Computed values

## h-LiMnBO3, Pd_Li, 1-in-6 replacement
r2SCAN+rVV10 results
remark: not the ground state
calculated gap between the highest occupied and lowest unoccupied levels: 1.052 eV

## GeSeO (P31)
r²SCAN results
calculated energy band gap: 1.84 eV

## Ti2MnPt2CuAl2 (P-4m2), Ge substituting for Al, 1 in 8
MACE-MPA-0 (machine-learned potential) results
substitution energy: 0.97 eV

## Ti3TaGa2C2 (P3m1, #156), (11-20) slab, slab thickness = 6.1 Å
PBEsol results
electron work function: 3.39 eV